DFT results

r²SCAN+rVV10 predicts that NaInBr₂ (Fd3̄m) has an electron occupation of the 5s subshell per indium atom of 1.9, a band center ε_5s − E_VBM of occupied In states of -2.34 eV, an electron occupation of the 5p subshell per indium atom of 0.8, an electron occupation of the 4p subshell per bromine atom of 5.5 and a band center ε_4p − E_VBM of occupied Br states of -2.38 eV.
r²SCAN+U predicts that heterosite ferric phosphate has an electron occupation of the 3d subshell per iron atom of 5.6, a band center ε_3d − E_VBM of occupied Fe states of -6.10 eV, an electron occupation of the 3p subshell per phosphorus atom of 1.0, a band center ε_3p − E_VBM of occupied P states of -5.38 eV, an electron occupation of the 2p subshell per oxygen atom of 5.1 and a band center ε_2p − E_VBM of occupied O states of -3.19 eV.
DFT (r2SCAN) gives Y₂Cu(SO₄)₂(TeO₃)₂ (P1̄) an electron occupation of the 5p subshell per tellurium atom of 1.9, a band center ε_5p − E_VBM of occupied Te states of -4.76 eV, an electron occupation of the 3p subshell per sulfur atom of 1.2, a band center ε_3p − E_VBM of occupied S states of -7.30 eV, an electron occupation of the 2p subshell per oxygen atom of 4.9 and a band center ε_2p − E_VBM of occupied O states of -3.68 eV.
DFT (r2SCAN) gives Ba₂NiPd₃Sn₄ (P4̄m2) an electron occupation of the 5s subshell per tin atom of 1.6, a Sn 5s-band center vs. EF (occupied states) of -7.33 eV, an electron occupation of the 5p subshell per tin atom of 3.0 and a Sn 5p-band center vs. EF (occupied states) of -2.57 eV.
DFT (r2SCAN) predicts that CuAu2Zn6 (Immm) has an electron occupation of the 3d subshell per copper atom of 9.8, a Cu 3d-band center vs. EF (occupied states) of -3.22 eV, an electron occupation of the 5d subshell per gold atom of 9.8, an Au 5d-band center vs. EF (occupied states) of -5.01 eV, an electron occupation of the 3d subshell per zinc atom of 10 and a Zn 3d-band center vs. EF (occupied states) of -7.53 eV.
DFT (r2SCAN) gives Ba₂CuIn₄Ga₃ (P4̄m2) an electron occupation of the 5p subshell per indium atom of 2.3, an In 5p-band center vs. EF (occupied states) of -2.90 eV, an electron occupation of the 4s subshell per gallium atom of 1.2, a Ga 4s-band center vs. EF (occupied states) of -6.33 eV, an electron occupation of the 4p subshell per gallium atom of 2.4 and a Ga 4p-band center vs. EF (occupied states) of -2.80 eV.
r²SCAN+rVV10 predicts that C16H32Cl2Ga2N2O2 (P-1) has an electron occupation of the 2p subshell per nitrogen atom of 3.6, a band center ε_2p − E_VBM of occupied N states of -5.83 eV, an electron occupation of the 1s subshell per hydrogen atom of 0.7, a band center ε_1s − E_VBM of occupied H states of -5.37 eV, an electron occupation of the 4s subshell per gallium atom of 0.9 and a band center ε_4s − E_VBM of occupied Ga states of -5.83 eV.
DFT (r2SCAN) predicts that Ba₃In₄Ge₂ (C2/m) has an electron occupation of the 4s subshell per germanium atom of 1.4, a Ge 4s-band center vs. EF (occupied states) of -8.44 eV, an electron occupation of the 4p subshell per germanium atom of 3.3 and a Ge 4p-band center vs. EF (occupied states) of -2.25 eV.
r²SCAN+rVV10 gives BiAsSe3 (P21/m) an electron occupation of the 4p subshell per selenium atom of 4.4 and a band center ε_4p − E_VBM of occupied Se states of -2.54 eV.
DFT (r2SCAN) gives Ag4Zn3Al (P4/mmm) an electron occupation of the 4d subshell per silver atom of 9.8, an Ag 4d-band center vs. EF (occupied states) of -5.67 eV, an electron occupation of the 3d subshell per zinc atom of 10, a Zn 3d-band center vs. EF (occupied states) of -7.93 eV, an electron occupation of the 3p subshell per aluminum atom of 2.7 and an Al 3p-band center vs. EF (occupied states) of -4.13 eV.
DFT (r2SCAN) predicts that Ni8GeSi2 (Immm) has an electron occupation of the 3d subshell per nickel atom of 8.9, a Ni 3d-band center vs. EF (occupied states) of -2.11 eV, an electron occupation of the 4s subshell per germanium atom of 1.5, a Ge 4s-band center vs. EF (occupied states) of -10.12 eV, an electron occupation of the 4p subshell per germanium atom of 3.2 and a Ge 4p-band center vs. EF (occupied states) of -4.87 eV.
DFT (r2SCAN) predicts that YPt4Zn2Al (R-3m) has an electron occupation of the 3p subshell per aluminum atom of 2.4 and an Al 3p-band center vs. EF (occupied states) of -4.95 eV.
r²SCAN+U predicts that GaVO₃ (Pnma) has an electron occupation of the 2p subshell per oxygen atom of 5.0 and a band center ε_2p − E_VBM of occupied O states of -4.46 eV.
DFT (r2SCAN) predicts that Mn₂FePt (I4̄m2) has an electron occupation of the 3d subshell per manganese atom of 5.6, a Mn 3d-band center vs. EF (occupied states) of -3.19 eV, an electron occupation of the 3d subshell per iron atom of 6.7, a Fe 3d-band center vs. EF (occupied states) of -2.88 eV, an electron occupation of the 5d subshell per platinum atom of 9.1 and a Pt 5d-band center vs. EF (occupied states) of -4.12 eV.
r²SCAN+rVV10 gives BaAg₂GeSe₂S₂ (C2) an electron occupation of the 4p subshell per germanium atom of 2.2, an electron occupation of the 4p subshell per selenium atom of 4.8, a band center ε_4p − E_VBM of occupied Se states of -3.45 eV, an electron occupation of the 3p subshell per sulfur atom of 4.9 and a band center ε_3p − E_VBM of occupied S states of -3.70 eV.
DFT (r2SCAN) gives Dy2Au2Sn (P42/mnm) an electron occupation of the 5p subshell per tin atom of 3.0 and a Sn 5p-band center vs. EF (occupied states) of -2.73 eV.
DFT (r2SCAN) predicts that V₄C₃ (Cmmm) has an electron occupation of the 3d subshell per vanadium atom of 3.8, a V 3d-band center vs. EF (occupied states) of -3.10 eV, an electron occupation of the 2p subshell per carbon atom of 3.3 and a C 2p-band center vs. EF (occupied states) of -4.67 eV.
DFT (r2SCAN) predicts that LaPt₂SnSb (P4/nmm) has an electron occupation of the 5d subshell per lanthanum atom of 2.1, a La 5d-band center vs. EF (occupied states) of -2.54 eV, an electron occupation of the 4f subshell per lanthanum atom of 0.2, a La 4f-band center vs. EF (occupied states) of -1.85 eV, an electron occupation of the 5d subshell per platinum atom of 9.1 and a Pt 5d-band center vs. EF (occupied states) of -3.68 eV.
DFT (r2SCAN) predicts that Ce5Mn2B6 (R-3m) has an electron occupation of the 5d subshell per cerium atom of 2.4, a Ce 5d-band center vs. EF (occupied states) of -1.87 eV, an electron occupation of the 4f subshell per cerium atom of 1.1, a Ce 4f-band center vs. EF (occupied states) of -0.54 eV, an electron occupation of the 3d subshell per manganese atom of 5.7 and a Mn 3d-band center vs. EF (occupied states) of -2.51 eV.
DFT (r2SCAN) gives GdBiO3 (R-3) an electron occupation of the 5d subshell per gadolinium atom of 1.2, a band center ε_5d − E_VBM of occupied Gd states of -2.83 eV, an electron occupation of the 4f subshell per gadolinium atom of 7.1, a band center ε_4f − E_VBM of occupied Gd states of -2.78 eV, an electron occupation of the 6s subshell per bismuth atom of 1.7 and a band center ε_6s − E_VBM of occupied Bi states of -8.26 eV.
r²SCAN+rVV10 predicts that Ag₂PbGeSe₄ (I222) has an electron occupation of the 4d subshell per silver atom of 9.8, a band center ε_4d − E_VBM of occupied Ag states of -4.64 eV, an electron occupation of the 6s subshell per lead atom of 2.0, a band center ε_6s − E_VBM of occupied Pb states of -9.01 eV, an electron occupation of the 6p subshell per lead atom of 1.5 and an electron occupation of the 4s subshell per germanium atom of 1.3.
DFT (r2SCAN) predicts that Y(SeO₃)F (P1̄) has an electron occupation of the 4d subshell per yttrium atom of 1.1, a band center ε_4d − E_VBM of occupied Y states of -3.50 eV, an electron occupation of the 4p subshell per selenium atom of 2.1, a band center ε_4p − E_VBM of occupied Se states of -4.69 eV, an electron occupation of the 2p subshell per oxygen atom of 4.9 and a band center ε_2p − E_VBM of occupied O states of -2.51 eV.
r²SCAN+U gives copper germanate (P1̄) an electron occupation of the 3d subshell per copper atom of 9.2, a band center ε_3d − E_VBM of occupied Cu states of -3.14 eV, an electron occupation of the 4s subshell per germanium atom of 0.5, a band center ε_4s − E_VBM of occupied Ge states of -7.87 eV, an electron occupation of the 4p subshell per germanium atom of 1.0 and a band center ε_4p − E_VBM of occupied Ge states of -4.74 eV.
DFT (r2SCAN) gives Ta₂Sn (I4/mmm) an electron occupation of the 5d subshell per tantalum atom of 4.1, a Ta 5d-band center vs. EF (occupied states) of -2.25 eV, an electron occupation of the 5s subshell per tin atom of 1.3, a Sn 5s-band center vs. EF (occupied states) of -8.65 eV, an electron occupation of the 5p subshell per tin atom of 2.8 and a Sn 5p-band center vs. EF (occupied states) of -3.85 eV.